Relaxed structures from a DFT study of SiCl4 adsorbed on Si-terminated CoSi2(111) precovered with 9.0 Cl per nm²

They can include metastable forms and reference structures, such as a clean host or a free molecule. Learned potentials proposed many of the starting structures, and made any amorphous part.

A slab (Cl14Co36Si73), relaxed in rev-vdW-DF2 with the first 54 atoms held:
123
Lattice="11.3475 0 0 -5.6737 9.8272 0 0 0 32.5" pbc="T T F"
Si 0 2.184 6
Si 3.783 2.184 6
Si 7.565 2.184 6
Si -1.891 5.46 6
Si 1.891 5.46 6
Si 5.674 5.46 6
Si -3.782 8.735 6
Si 0 8.735 6
Si 3.783 8.735 6
Co 1.891 1.092 6.772
Co 5.674 1.092 6.772
Co 9.456 1.092 6.772
Co 0 4.368 6.772
Co 3.783 4.368 6.772
Co 7.565 4.368 6.772
Co -1.891 7.643 6.772
Co 1.891 7.643 6.772
Co 5.674 7.643 6.772
Si 0 0 7.544
Si 3.783 0 7.544
Si 7.565 0 7.544
Si -1.891 3.276 7.544
Si 1.891 3.276 7.544
Si 5.674 3.276 7.544
Si -3.783 6.552 7.544
Si 0 6.552 7.544
Si 3.783 6.552 7.544
Si 1.891 1.092 9.088
Si 5.674 1.092 9.088
Si 9.456 1.092 9.088
Si 0 4.368 9.088
Si 3.783 4.368 9.088
Si 7.565 4.368 9.088
Si -1.891 7.643 9.088
Si 1.891 7.643 9.088
Si 5.674 7.643 9.088
Co 0 0 9.861
Co 3.783 0 9.861
Co 7.565 0 9.861
Co -1.891 3.276 9.861
Co 1.891 3.276 9.861
Co 5.674 3.276 9.861
Co -3.783 6.552 9.861
Co 0 6.552 9.861
Co 3.783 6.552 9.861
Si 0 2.184 10.633
Si 3.783 2.184 10.633
Si 7.565 2.184 10.633
Si -1.891 5.46 10.633
Si 1.891 5.46 10.633
Si 5.674 5.46 10.633
Si -3.782 8.735 10.633
Si 0 8.735 10.633
Si 3.783 8.735 10.633
Si -1.885 3.265 12.133
Si 1.874 3.26 12.145
Si 5.668 3.265 12.129
Si 3.78 6.535 12.142
Si 7.576 6.525 12.139
Si -1.899 9.794 12.137
Si 1.888 9.8 12.134
Si 5.676 9.799 12.141
Si -0.008 6.524 12.152
Co -0.018 2.164 13.026
Co 3.755 2.158 12.997
Co 7.55 2.166 12.996
Co 1.872 5.443 13.014
Co 5.66 5.435 13.011
Co -3.789 8.691 13.03
Co -0.018 8.71 13.016
Co 3.758 8.702 13.019
Co -1.888 5.43 13.054
Si 1.88 1.06 13.526
Si 5.663 1.097 13.507
Si 9.45 1.067 13.507
Si 3.774 4.358 13.529
Si 7.56 4.359 13.528
Si 5.668 7.627 13.548
Si 0.016 4.346 13.621
Si -1.882 7.623 13.589
Si 1.887 7.625 13.579
Si 4.521 2.588 15.235
Si 8.299 2.578 15.231
Si 0.735 9.213 15.175
Si 0.739 2.551 15.299
Si -1.131 5.878 15.31
Si 2.588 5.868 15.281
Si 6.402 5.851 15.303
Si -3.028 9.097 15.317
Si 4.478 9.089 15.313
Co 2.653 1.468 15.565
Co 6.423 1.531 15.597
Co 10.206 1.464 15.56
Co 4.506 4.786 15.597
Co 8.322 4.777 15.592
Co 6.415 8.041 15.622
Co -1.071 8.076 15.704
Co 2.553 8.069 15.721
Co 0.742 4.688 15.792
Si 0.75 0.395 16.6
Si 4.533 0.459 16.617
Si 8.315 0.471 16.628
Si -1.248 3.587 16.599
Si 2.726 3.586 16.6
Si 6.428 3.693 16.616
Si -3.025 6.947 16.635
Si 4.504 6.941 16.637
Si 0.755 7.639 17.185
Cl 0.753 5.611 17.865
Cl 0.722 0.393 18.663
Cl 4.273 0.61 18.653
Cl 8.539 0.638 18.667
Cl -1.356 3.517 18.66
Cl 2.803 3.495 18.662
Cl 6.394 3.706 18.678
Cl -3.038 6.918 18.702
Cl 4.468 6.921 18.705
Cl 0.75 8.248 19.172
Cl -0.915 5.715 21.569
Cl 2.408 5.693 21.582
Cl 0.727 2.825 21.689
Si 0.738 4.771 22.294
Cl 0.731 4.848 24.327

A slab (Cl14Co36Si73), relaxed in rev-vdW-DF2 with the first 54 atoms held:
123
Lattice="11.3475 0 0 -5.6737 9.8272 0 0 0 32.5" pbc="T T F"
Si 0 2.184 6
Si 3.783 2.184 6
Si 7.565 2.184 6
Si -1.891 5.46 6
Si 1.891 5.46 6
Si 5.674 5.46 6
Si -3.782 8.735 6
Si 0 8.735 6
Si 3.783 8.735 6
Co 1.891 1.092 6.772
Co 5.674 1.092 6.772
Co 9.456 1.092 6.772
Co 0 4.368 6.772
Co 3.783 4.368 6.772
Co 7.565 4.368 6.772
Co -1.891 7.643 6.772
Co 1.891 7.643 6.772
Co 5.674 7.643 6.772
Si 0 0 7.544
Si 3.783 0 7.544
Si 7.565 0 7.544
Si -1.891 3.276 7.544
Si 1.891 3.276 7.544
Si 5.674 3.276 7.544
Si -3.783 6.552 7.544
Si 0 6.552 7.544
Si 3.783 6.552 7.544
Si 1.891 1.092 9.088
Si 5.674 1.092 9.088
Si 9.456 1.092 9.088
Si 0 4.368 9.088
Si 3.783 4.368 9.088
Si 7.565 4.368 9.088
Si -1.891 7.643 9.088
Si 1.891 7.643 9.088
Si 5.674 7.643 9.088
Co 0 0 9.861
Co 3.783 0 9.861
Co 7.565 0 9.861
Co -1.891 3.276 9.861
Co 1.891 3.276 9.861
Co 5.674 3.276 9.861
Co -3.783 6.552 9.861
Co 0 6.552 9.861
Co 3.783 6.552 9.861
Si 0 2.184 10.633
Si 3.783 2.184 10.633
Si 7.565 2.184 10.633
Si -1.891 5.46 10.633
Si 1.891 5.46 10.633
Si 5.674 5.46 10.633
Si -3.782 8.735 10.633
Si 0 8.735 10.633
Si 3.783 8.735 10.633
Si 1.887 3.253 12.139
Si 5.652 3.256 12.145
Si 9.449 3.256 12.129
Si -3.772 6.537 12.137
Si 0.009 6.529 12.144
Si 3.772 6.51 12.145
Si -1.888 9.814 12.144
Si 1.882 9.802 12.135
Si 5.672 9.799 12.129
Co -0.038 2.144 12.992
Co 3.753 2.179 13.046
Co 7.537 2.157 13.003
Co -1.889 5.437 13.017
Co 1.889 5.41 13.049
Co 5.656 5.43 13.015
Co -3.786 8.721 13.016
Co -0.01 8.713 13.027
Co 3.76 8.697 13.001
Si 9.432 1.063 13.521
Si 7.568 4.357 13.508
Si 5.678 7.628 13.505
Si 1.887 1.077 13.55
Si 5.655 1.082 13.555
Si -0.001 4.349 13.553
Si 3.795 4.359 13.646
Si -1.892 7.628 13.557
Si 1.885 7.611 13.555
Si 0.627 2.525 15.184
Si 8.288 2.586 15.234
Si 4.511 9.128 15.231
Si 4.489 2.591 15.308
Si 2.616 5.836 15.312
Si -1.104 5.853 15.311
Si 6.436 5.876 15.277
Si 0.737 9.14 15.304
Si -3.029 9.189 15.31
Co 6.406 1.512 15.613
Co 10.143 1.466 15.621
Co 8.344 4.796 15.555
Co 2.64 8.036 15.612
Co -1.139 8.056 15.623
Co 6.454 8.069 15.55
Co 2.573 1.577 15.685
Co 0.78 4.681 15.687
Co 4.602 4.819 15.787
Si 0.702 0.377 16.608
Si 4.523 0.441 16.638
Si 8.3 0.405 16.628
Si -1.196 3.667 16.611
Si 6.559 3.674 16.609
Si 0.77 6.943 16.633
Si -3.015 6.977 16.596
Si 4.586 7.089 16.604
Si 2.076 3.36 17.137
Cl 3.825 4.376 17.859
Cl 0.62 0.101 18.645
Cl 8.216 0.349 18.689
Cl 4.473 0.438 18.704
Cl 6.652 3.603 18.677
Cl -1.468 3.724 18.65
Cl -3.074 6.935 18.658
Cl 0.74 6.893 18.697
Cl 4.579 7.205 18.667
Cl 1.536 3.036 19.118
Cl 3.958 4.837 21.512
Cl 2.701 7.907 21.761
Cl 0.691 5.269 21.991
Si 2.546 5.988 22.424
Cl 2.837 5.941 24.437

A slab (Cl14Co36Si73), relaxed in rev-vdW-DF2 with the first 54 atoms held:
123
Lattice="11.3475 0 0 -5.6737 9.8272 0 0 0 32.5" pbc="T T F"
Si 0 2.184 6
Si 3.783 2.184 6
Si 7.565 2.184 6
Si -1.891 5.46 6
Si 1.891 5.46 6
Si 5.674 5.46 6
Si -3.782 8.735 6
Si 0 8.735 6
Si 3.783 8.735 6
Co 1.891 1.092 6.772
Co 5.674 1.092 6.772
Co 9.456 1.092 6.772
Co 0 4.368 6.772
Co 3.783 4.368 6.772
Co 7.565 4.368 6.772
Co -1.891 7.643 6.772
Co 1.891 7.643 6.772
Co 5.674 7.643 6.772
Si 0 0 7.544
Si 3.783 0 7.544
Si 7.565 0 7.544
Si -1.891 3.276 7.544
Si 1.891 3.276 7.544
Si 5.674 3.276 7.544
Si -3.783 6.552 7.544
Si 0 6.552 7.544
Si 3.783 6.552 7.544
Si 1.891 1.092 9.088
Si 5.674 1.092 9.088
Si 9.456 1.092 9.088
Si 0 4.368 9.088
Si 3.783 4.368 9.088
Si 7.565 4.368 9.088
Si -1.891 7.643 9.088
Si 1.891 7.643 9.088
Si 5.674 7.643 9.088
Co 0 0 9.861
Co 3.783 0 9.861
Co 7.565 0 9.861
Co -1.891 3.276 9.861
Co 1.891 3.276 9.861
Co 5.674 3.276 9.861
Co -3.783 6.552 9.861
Co 0 6.552 9.861
Co 3.783 6.552 9.861
Si 0 2.184 10.633
Si 3.783 2.184 10.633
Si 7.565 2.184 10.633
Si -1.891 5.46 10.633
Si 1.891 5.46 10.633
Si 5.674 5.46 10.633
Si -3.782 8.735 10.633
Si 0 8.735 10.633
Si 3.783 8.735 10.633
Si 1.87 3.256 12.145
Si 5.667 3.256 12.129
Si 9.452 3.253 12.139
Si -0.01 6.51 12.145
Si 3.794 6.537 12.138
Si 7.574 6.529 12.144
Si -1.901 9.802 12.135
Si 1.89 9.799 12.129
Si 5.676 9.814 12.144
Co 7.527 2.144 12.992
Co -0.029 2.18 13.046
Co 3.754 2.157 13.003
Co -1.893 5.41 13.05
Co 1.875 5.431 13.014
Co 5.676 5.437 13.018
Co -3.793 8.712 13.026
Co -0.023 8.697 13
Co 3.779 8.722 13.017
Si 5.649 1.062 13.519
Si 3.786 4.357 13.508
Si 1.896 7.628 13.505
Si 1.872 1.082 13.554
Si 9.452 1.078 13.553
Si 7.564 4.348 13.554
Si 0.013 4.359 13.647
Si -1.898 7.611 13.554
Si 5.672 7.628 13.557
Si 8.19 2.524 15.186
Si 4.505 2.586 15.233
Si 0.727 9.127 15.23
Si 0.707 2.591 15.309
Si -1.167 5.834 15.312
Si 2.652 5.876 15.277
Si 6.461 5.852 15.312
Si -3.046 9.139 15.303
Si 4.536 9.192 15.312
Co 2.672 8.07 15.55
Co 2.624 1.511 15.611
Co 6.36 1.464 15.618
Co 4.561 4.796 15.555
Co -1.144 8.034 15.611
Co 6.424 8.056 15.622
Co 10.136 1.58 15.691
Co 8.346 4.679 15.69
Co 0.82 4.818 15.789
Si 0.741 0.44 16.639
Si 4.517 0.404 16.625
Si 8.265 0.377 16.609
Si 2.776 3.672 16.609
Si 6.367 3.665 16.61
Si -3.014 6.942 16.631
Si 4.549 6.977 16.596
Si 0.803 7.087 16.601
Si -1.708 3.363 17.149
Cl 0.045 4.378 17.864
Cl 8.181 0.113 18.647
Cl 6.096 3.709 18.648
Cl 4.434 0.345 18.684
Cl 0.694 0.432 18.706
Cl 2.871 3.595 18.674
Cl -3.05 6.89 18.693
Cl 4.49 6.935 18.657
Cl 0.803 7.208 18.663
Cl 9.107 3.053 19.14
Cl -1.008 5.984 21.638
Cl -2.802 8.782 21.816
Cl 0.518 8.938 21.838
Si -1.1 7.855 22.439
Cl -1.105 7.72 24.47

A slab (Cl14Co36Si73), relaxed in rev-vdW-DF2 with the first 54 atoms held:
123
Lattice="11.3475 0 0 -5.6737 9.8272 0 0 0 32.5" pbc="T T F"
Si 0 2.184 6
Si 3.783 2.184 6
Si 7.565 2.184 6
Si -1.891 5.46 6
Si 1.891 5.46 6
Si 5.674 5.46 6
Si -3.782 8.735 6
Si 0 8.735 6
Si 3.783 8.735 6
Co 1.891 1.092 6.772
Co 5.674 1.092 6.772
Co 9.456 1.092 6.772
Co 0 4.368 6.772
Co 3.783 4.368 6.772
Co 7.565 4.368 6.772
Co -1.891 7.643 6.772
Co 1.891 7.643 6.772
Co 5.674 7.643 6.772
Si 0 0 7.544
Si 3.783 0 7.544
Si 7.565 0 7.544
Si -1.891 3.276 7.544
Si 1.891 3.276 7.544
Si 5.674 3.276 7.544
Si -3.783 6.552 7.544
Si 0 6.552 7.544
Si 3.783 6.552 7.544
Si 1.891 1.092 9.088
Si 5.674 1.092 9.088
Si 9.456 1.092 9.088
Si 0 4.368 9.088
Si 3.783 4.368 9.088
Si 7.565 4.368 9.088
Si -1.891 7.643 9.088
Si 1.891 7.643 9.088
Si 5.674 7.643 9.088
Co 0 0 9.861
Co 3.783 0 9.861
Co 7.565 0 9.861
Co -1.891 3.276 9.861
Co 1.891 3.276 9.861
Co 5.674 3.276 9.861
Co -3.783 6.552 9.861
Co 0 6.552 9.861
Co 3.783 6.552 9.861
Si 0 2.184 10.633
Si 3.783 2.184 10.633
Si 7.565 2.184 10.633
Si -1.891 5.46 10.633
Si 1.891 5.46 10.633
Si 5.674 5.46 10.633
Si -3.782 8.735 10.633
Si 0 8.735 10.633
Si 3.783 8.735 10.633
Si -1.885 3.265 12.133
Si 1.874 3.26 12.145
Si 5.667 3.265 12.129
Si 3.78 6.536 12.142
Si 7.575 6.525 12.139
Si -1.9 9.795 12.137
Si 1.888 9.801 12.134
Si 5.675 9.8 12.141
Si -0.008 6.524 12.152
Co -0.019 2.164 13.026
Co 3.755 2.159 12.997
Co 7.549 2.166 12.996
Co 1.872 5.443 13.014
Co 5.659 5.436 13.012
Co -3.789 8.692 13.029
Co -0.018 8.71 13.014
Co 3.758 8.703 13.02
Co -1.889 5.43 13.053
Si 1.88 1.061 13.526
Si 5.662 1.098 13.507
Si 9.45 1.068 13.508
Si 3.773 4.359 13.531
Si 7.559 4.359 13.528
Si 5.668 7.627 13.548
Si 0.015 4.346 13.622
Si -1.882 7.624 13.587
Si 1.886 7.625 13.577
Si 4.52 2.589 15.237
Si 8.298 2.579 15.231
Si 0.736 9.214 15.172
Si 0.739 2.552 15.299
Si -1.131 5.878 15.308
Si 2.588 5.87 15.28
Si 6.401 5.851 15.304
Si -3.028 9.099 15.315
Si 4.48 9.093 15.312
Co 2.652 1.47 15.566
Co 6.422 1.531 15.596
Co 10.205 1.469 15.561
Co 4.504 4.787 15.601
Co 8.322 4.777 15.592
Co 6.415 8.042 15.621
Co -1.071 8.076 15.699
Co 2.556 8.071 15.715
Co 0.743 4.688 15.792
Si 0.749 0.396 16.596
Si 4.533 0.458 16.616
Si 8.315 0.472 16.627
Si -1.249 3.59 16.607
Si 2.726 3.586 16.608
Si 6.427 3.693 16.617
Si -3.025 6.948 16.63
Si 4.504 6.944 16.639
Si 0.759 7.638 17.173
Cl 0.755 5.615 17.862
Cl 0.717 0.398 18.658
Cl 4.269 0.601 18.652
Cl 8.539 0.649 18.665
Cl -1.352 3.53 18.673
Cl 2.798 3.495 18.674
Cl 6.392 3.703 18.679
Cl -3.035 6.915 18.693
Cl 4.468 6.925 18.706
Cl 0.765 8.254 19.156
Cl -3.473 8.999 21.73
Cl -1.173 6.603 21.895
Cl -0.29 9.797 22.247
Si -1.74 8.417 22.626
Cl -2.027 8.275 24.636
